Calculated properties

1. D019 trinickel aluminide, (10-10)-oriented surface, 8.7 Å thick film: r²SCAN (remark: doubtful: it includes the strain energy of another functional's geometry) surface energy per unit area 2.13 J m⁻²
2. Au1 Ba1 Mg2 (space group #160), (11-20)-oriented surface, 4.8 Å thick film: PET-OMAD-S (machine-learned potential) surface energy per unit area 0.49 J m⁻²
3. O1 Pb2 Ti6 (space group #164), (10-10)-oriented surface, 10.3 Å thick film: r²SCAN surface energy per unit area 1.33 J m⁻²
4. Mn1 Sn4 Te5 (space group #79), (110)-oriented surface, 20.7 Å thick film: r²SCAN (remark: not the ground state) surface energy per unit area 0.22 J m⁻²